Computed values

reaction Mo(cyclo[CCHCHCHCH])(Cp)* → Mo(Cp)* + cyclo[CCHCHCHCH]* on Si-terminated tetragonal MoSi2(112) by RPBE//rev-vdW-DF2 => intrinsic activation energy of the surface step, from the adsorbed reactant 0.21 eV
Y4Co3Ga16 [P4/mmm], r2SCAN structure by r²SCAN + SOC + Boltzmann transport with a constant mean free path (remark: not checked against measurements) => Δρ⊥/ρ0 (orbital, averaged over three axes, Bλ = 100 T·nm) 2.2 %, Δρ⊥/ρ0 (orbital, averaged over three axes, Bλ = 1000 T·nm) 75 %, longitudinal orbital MR ratio [ρ(B) − ρ(0)]/ρ(0) at Bℓ = 100 T nm, three-axis mean 1.5 %, longitudinal orbital MR ratio [ρ(B) − ρ(0)]/ρ(0) at Bℓ = 1000 T nm, three-axis mean 28 %
polar orthorhombic hafnia [Pca2_1], migration of the N interstitial, path: the lowest for long-range travel along one line, charge -3 by DFT-r2SCAN (remark: depends on the cell's size; not checked against measurements) => activation energy for migration 1.38 eV
B2 ruthenium aluminide, substitutional Hf on the Al site (HfAl) by DFT-PBEsol (remark: not checked against measurements) => V_rel 7.3 Å3, formation energy sensitivity to equibiaxial tensile strain in the (001) plane, ∂E_form/∂ε -105 meV/%, formation energy change per unit tensile strain under [100] uniaxial stress -35 meV/%
OH-terminated α-cristobalite SiO2(101), 4.9 single SiOH/nm², reaction O-H* + HfI4 → O-HfI3* + HI (first ligand exchange), 1.63 nm² cell by ωB97M-V//r²SCAN+rVV10 (remark: not checked against measurements) => pre-reaction adsorption energy, negative when bound -1.17 eV, reaction energy ΔE, separated reactants → separated products -0.47 eV, energy of the separated products relative to the separated reactants, at the best site found -0.93 eV, reaction energy from separated reactants to adsorbed products, before desorption -0.90 eV, desorption energy of the gaseous product 0.43 eV
rearranged form of hydroxylated hexagonal La2O3(0001), with OH, after adsorbing 6.7 HF per nm², removal of one surface atom as LaF3(g), 1.20 nm² cell by rev-vdW-DF2//r²SCAN+rVV10 (remark: not checked against measurements; a rebuilt layer, which a real surface needn't reach; an upper bound) => lowest-energy removal cost among the sites examined, any ligands taken off the surface 5.22 eV
reaction [Zr(OH)4(H2O)2] + H2O2 ⇌ [Zr(O2)(OH)2(H2O)2] + 2 H2O in aqueous solution, ligand, in any protonation state: peroxide by ωB97M-V/SMD//B3LYP-D4 with 12 explicit outer waters (remark: not checked against measurements, and ωB97M-V/SMD's mean absolute error on binding constants is 1.8 log units) => log K at 25 °C 0.5, standard reaction free energy ΔG° at 25 °C -2.7 kJ mol⁻¹
rocksalt magnesium oxide, B-H pair (B_Mg–H_i), charge +2, Cs symmetry, local vibrational mode: the 3rd highest of 7 by DFT-r2SCAN (remark: its lab check passed, but had no case like this) => Δω_harm (¹¹B→¹⁰B at defect B) 41.4 cm^-1